compound, system, functional, remark, result
an interstitial O2 molecule in amorphous In-Ga-Zn oxide (In:Ga:Zn = 3:1:1), "at a site beside a void where it rests at charge 0 as a triplet O2 molecule, with O bonded to In at 2.59 Å, and O bonded to no metal, Fermi level at the conduction band minimum, against O2 gas", DFT-r2SCAN, "a learned potential made the glass; not checked against measurements, and a related check on crystals missed; without dispersion; one site in one model; includes a lasting rearrangement of the glass", formation energy of the defect in the -1 charge state 0.44 eV
Al(acac) adsorbed on Al-terminated θ-CuAl2(001), acac: acetylacetonate, r²SCAN+rVV10//rev-vdW-DF2, the same calculation in rev-vdW-DF2 missed its lab check; the surface itself rearranges, formation energy w.r.t. Al(s) + CH4(g) + H2O(g) + H2(g) 3.68 eV
Cl on O's site in amorphous In-Ga oxide (In:Ga = 2:1), "mean over sites, Fermi level at the conduction band minimum, against ½Cl2 and ½O2", HSE06 (relaxed in HSE06), "a learned potential made the glass; not checked against measurements; some sites trap no further electrons; some of its traps are shallow in r2SCAN, and may ionise in a larger cell", formation energy of the defect in the -1 charge state 3.87 eV
self-trapped holes (a peroxide at charge +2) in amorphous InGaZnO4 of low density (5.53 g/cm³), "mean over sites at the top of the valence band, Fermi level at the conduction band minimum, against the perfect film", HSE06 (relaxed in HSE06), "a learned potential made the glass; not checked against measurements, and a related check on crystals missed", formation energy of the defect in the +2 charge state 3.61 eV; formation energy of the defect in the +1 charge state 2.13 eV
a-InGaZnO (In:Ga:Zn = 1:3:6) with one O atom replaced by F, "O site originally coordinated by Ga (1.87 Å) and three Zn (1.97, 2.05, 2.05 Å), EF at the CBM, referenced to ½F2 and ½O2", DD-PBE0, a learned potential made the glass; not checked against measurements; one site in one model; includes a lasting rearrangement of the glass, formation energy of the defect in the +1 charge state -0.18 eV
MoCp(CO) adsorbed on Mo(321), -, rev-vdW-DF2, this method missed its lab check, formation energy w.r.t. Mo(s) + CH4(g) + H2O(g) + H2(g) 3.83 eV
"Al(CH3)2 adsorbed on the CO-precovered (8.5 nm⁻²), Al/Ni-terminated NiAl(110) surface", surface cell area 0.94 nm², r²SCAN+rVV10//rev-vdW-DF2, the same calculation in rev-vdW-DF2 missed its lab check on clean surfaces, "formation energy, ΔE_form, using solid Al, CH4 gas and H2 gas as references 0.57 eV"
SiH2F bound to the silicon-terminated (10-11) face of hexagonal-phase MoSi2, -, rev-vdW-DF2, "this method missed its lab check; the surface itself rearranges; a pose with a barely broken bond is lower; some starts fell apart, so it may be short-lived", "formation energy E_f with respect to gaseous HF, SiH4 and H2 -1.85 eV"
AlClI3 adsorbed on Al/Sc-terminated Al3Sc(111), -, r²SCAN+rVV10//rev-vdW-DF2, "the same calculation in rev-vdW-DF2 missed its lab check; some starts fell apart, so it may be short-lived", formation energy w.r.t. Al(s) + HCl(g) + HI(g) + H2(g) -6.42 eV
oxygen interstitial (O_i) in a-In-Ga-Zn-O with In:Ga:Zn = 5:1:6, "site forming a peroxide in charge state 0, one O bonded to Ga (1.88 Å) and Zn (1.98 Å), the other to two Zn (1.98 and 2.01 Å), Fermi level at the CBM, relative to ½O2", DFT-r2SCAN, "a learned potential made the glass; not checked against measurements, and a related check on crystals missed; one site in one model", formation energy of the defect in the 0 charge state 0.47 eV
"near-interfacial V_O in model 2 of an amorphous SiO2/InGaZnO4 bilayer, both layers amorphous", "with the Fermi level at the a-InGaZnO4 VBM and O2 molecules as reference state, 2.1 Å into a-InGaZnO4 from interface 2, bonds to 1 gallium, 2 indium and 1 zinc", DFT-r2SCAN, one site in one model; not converged with the cell's size; a lower structure may be missing; not checked against measurements, "formation energy, charge state +2 -0.43 eV"
N on O's site in amorphous In-Ga-Zn oxide (In:Ga:Zn = 1:1:4), "at an O site originally bonded to Zn at 1.91 Å, Zn at 1.95 Å, Zn at 1.96 Å, In at 2.18 Å, Fermi level at the conduction band minimum, against ½N2 and ½O2", DFT-HSE06, "a learned potential made the glass; not checked against measurements, and a related check on crystals missed; a single hole may be bound too weakly; one site in one model", formation energy of the defect in the 0 charge state 4.93 eV
CH3N(C)CH2CN(CH)CH3_ads on cobalt (0001), -, optB88-vdW//rev-vdW-DF2, the same calculation in rev-vdW-DF2 missed its lab check, "formation energy E_f with respect to gaseous CH4, NH3 and H2 6.79 eV"
OC(O)CHC(O)O_ads on platinum (111), -, RPBE//rev-vdW-DF2, the same calculation in rev-vdW-DF2 missed its lab check, "formation energy E_f with respect to gaseous H2O, CH4 and H2 8.14 eV"
self-trapped holes (a peroxide at charge +2) in amorphous In-Zn oxide (In:Zn = 5:1), "on atoms within a few Å of an O site at the top of the valence band, originally bonded to Zn at 1.94 Å, In at 2.08 Å, In at 2.11 Å, Zn at 2.18 Å, Fermi level at the conduction band minimum, against the perfect film", DD-PBE0, "a learned potential made the glass; not checked against measurements, and a related check on crystals missed; one site in one model", formation energy of the defect in the +2 charge state 2.45 eV
HCOO adsorbed on Ir(111) precovered with 1.9 (MeCp) per nm², 1.61 nm² cell, RPBE//rev-vdW-DF2, the same calculation in rev-vdW-DF2 missed its lab check on clean surfaces, "formation energy E_f with respect to gaseous H2O, CH4 and H2 2.25 eV"
extra carbon atom in an interstitial position near the SiO2/SiC(11-20) boundary (4H polytype), "0.9 Å into the amorphous SiO2 from interface 1, bonded to 1 C + 2 Si at charge +2, bonded to 1 C + 2 Si at charge -2, Fermi level at the VBM of 4H-SiC, against graphite", DFT-r2SCAN, one site in one model; includes a wider rearrangement of the stack; the defect moves or rebonds away from this site; not converged with the cell's size; not checked against measurements, "formation energy, charge state -2 8.48 eV"
atomic H adsorbate on the TaSi2(10-12) surface with Si termination, -, optB88-vdW//rev-vdW-DF2, the same calculation in rev-vdW-DF2 missed its lab check, energy of formation from H2(g) -0.33 eV
interstitial N2 in amorphous In-Ga-O (In:Ga = 1:2), "at a void-edge site hosting molecular N2 at q = 0, one N coordinated to In at 2.56 Å, the other not metal-coordinated, EF = EC, N2 gas reference", HISS, a learned potential made the glass; not checked against measurements; without dispersion; one site in one model, formation energy of the defect in the 0 charge state 1.11 eV
Cl on O's site in amorphous In-Ga-Zn oxide (In:Ga:Zn = 2:3:1), "at an O site originally bonded to Ga at 1.86 Å, Zn at 2.05 Å, In at 2.10 Å, In at 2.30 Å, Fermi level at the conduction band minimum, against ½Cl2 and ½O2", HISS, "a learned potential made the glass; not checked against measurements; one site in one model; the ion has left its site, so it's more like an interstitial near a neutral vacancy", formation energy of the defect in the -1 charge state 3.43 eV
W(CO)3 adspecies on the Si termination of tetragonal WSi2(112), -, optB88-vdW//rev-vdW-DF2, the same calculation in rev-vdW-DF2 missed its lab check, formation energy w.r.t. W(s) + CH4(g) + H2O(g) + H2(g) 3.76 eV
CH3CO adsorbed on Ru(0001), -, optB88-vdW//rev-vdW-DF2, the same calculation in rev-vdW-DF2 missed its lab check, "formation energy E_f with respect to gaseous CH4, H2O and H2 1.32 eV"
CH2CHCCH2 adsorbed on Rh(211), -, r²SCAN+rVV10//rev-vdW-DF2, the same calculation in rev-vdW-DF2 missed its lab check; the slab's lower magnetic state isn't used, formation energy referenced to gas-phase CH4 and H2 3.18 eV
Ti(NH2)F on the mixed nitrogen/titanium-terminated TiN (100) surface, -, optB88-vdW//rev-vdW-DF2, the same calculation in rev-vdW-DF2 missed its lab check, formation energy w.r.t. Ti(s) + HF(g) + NH3(g) + H2(g) -3.08 eV
SiF2CH3 adsorbed on Si-terminated PtSi(011) (axes b < a < c), -, r²SCAN+rVV10//rev-vdW-DF2, the same calculation in rev-vdW-DF2 missed its lab check, "formation energy relative to CH4(g), SiH4(g), HF(g) and H2(g) -3.60 eV"
TiI adsorbed on C54-TiSi2(111) with Si termination, -, rev-vdW-DF2, this method missed its lab check, "formation energy, ΔE_form, using solid Ti, HI gas and H2 gas as references -2.41 eV"
SiClF adsorbed on Co/Si-terminated CoSi2(110), -, r²SCAN+rVV10//rev-vdW-DF2, the same calculation in rev-vdW-DF2 missed its lab check, "formation energy relative to HF(g), SiH4(g), HCl(g) and H2(g) -2.92 eV"
"surface-bound Mo(HF)NF3 on (001)-oriented, Mo/N-terminated beta-phase Mo2N", -, rev-vdW-DF2, "this method missed its lab check; some starts fell apart, so it may be short-lived", formation energy w.r.t. Mo(s) + HF(g) + NH3(g) + H2(g) -4.64 eV
Ta(CO)3 adsorbate on an ε-TaN(10-11) slab with N termination, -, RPBE//rev-vdW-DF2, the same calculation in rev-vdW-DF2 missed its lab check, formation energy w.r.t. Ta(s) + CH4(g) + H2O(g) + H2(g) 3.88 eV
a-InGaZnO (In:Ga:Zn = 1:4:1) with one O atom replaced by F, "relative to half a molecule each of F2 and O2, electron chemical potential at the CBM, O site originally bonded to Ga at 1.80, 1.81 and 2.03 Å", DD-PBE0, "a learned potential made the glass; not checked against measurements; one site in one model; the ion has left its site, so it's more like an interstitial near a neutral vacancy", formation energy of the defect in the -1 charge state 0.00 eV
IrH(PF3)2 on the mixed aluminum/iridium-terminated IrAl (110) surface, -, r²SCAN+rVV10//rev-vdW-DF2, the same calculation in rev-vdW-DF2 missed its lab check, formation energy w.r.t. Ir(s) + HF(g) + PH3(g) + H2(g) -6.30 eV
Ti(CH3)Cp adsorbed on Al-terminated Al3Ti(110), -, RPBE//rev-vdW-DF2, the same calculation in rev-vdW-DF2 missed its lab check, "formation energy, ΔE_form, using solid Ti, CH4 gas and H2 gas as references 6.22 eV"